Simulation summary

Task: estimate the HSE06 result for Ca3Mg6Sb2PAs3 (space group P31m, trigonal).
Answer: mixing enthalpy with respect to P3m1 CaMg2PAs and P3m1 CaMg2SbAs 3.258 meV atom⁻¹